formula & symmetry & case & functional & result \\
\hline
Bi2O5 & C2/c & - & HLE17 & density of states within about 0.4 eV of the Fermi energy 0.625 states/eV per atom \\
Pt$_{3}$PdZr$_{6}$Ta$_{6}$ & #146 & - & OFR2 & density of states within about 0.4 eV of the Fermi energy 0.712 states/eV per atom \\
Cu$_{3}$Pt$_{6}$WMo$_{2}$ & #65 & under biaxial strain of -2% in the (001) plane & DFT (r2SCAN) & density of states within about 0.4 eV of the Fermi energy 0.527 states/eV per atom; E(ε) − E(0) 13.22 meV/atom; direction-averaged in-plane stress σ$_{ip}$ (positive for tension) -7.804 GPa \\
InGaNAs & Pmm2 & - & DFT (r2SCAN) & density of states within about 0.4 eV of the Fermi energy 0.121 states/eV per atom \\
Ru$_{4}$OsCrHf$_{6}$ & #71 & - & hybrid DFT (HSE06) & density of states within about 0.4 eV of the Fermi energy 0.178 states/eV per atom; electron spin polarization in an energy window around E$_{F}$ -33.00 %; maximum local spin moment 2.293 μ_B \\
In$_{2}$Rh & #225 & - & BEEF-vdW & density of states within about 0.4 eV of the Fermi energy 0.530 states/eV per atom \\
Cu$_{14}$MoV & #44 & in the VMoNi$_{14}$ lattice & hybrid DFT (HSE06) & density of states within about 0.4 eV of the Fermi energy 0.258 states/eV per atom; electron spin polarization in an energy window around E$_{F}$ -5.08 %; maximum local spin moment 2.112 μ_B \\
CuNbMo14 & Cmmm & at 4 GPa & DFT-PBEsol & density of states within about 0.4 eV of the Fermi energy 0.676 states/eV per atom \\
Al$_{2}$B$_{5}$N$_{4}$Sb$_{3}$ & #160 & - & rev-vdW-DF2 & density of states within about 0.4 eV of the Fermi energy 0.247 states/eV per atom \\
CoIn2 & Fddd & +1.5% uniaxial strain along [001], other dimensions held & AM05 & density of states within about 0.4 eV of the Fermi energy 0.967 states/eV per atom \\
Al$_{2}$CuNiRu$_{2}$ & #99 & -0.5% uniaxial deformation along [100] & DFT (r2SCAN) & density of states within about 0.4 eV of the Fermi energy 0.817 states/eV per atom; E(ε) − E(0) 0.143 meV/atom; stress along the uniaxial loading direction (positive for tension) -0.755 GPa \\
BaSrAu2Sn & C2 & Imm2 order with 100% unlike pairs & DFT-PBEsol & density of states within about 0.4 eV of the Fermi energy 0.408 states/eV per atom \\